Computed values

sodium silver fluoride (Na2AgF3) [Immm, #71] / SevenNet-l3i5+D3(BJ) (machine-learned potential) / lowest Γ-point phonon frequency excluding acoustic modes (imaginary reported as negative): 76.20 cm⁻¹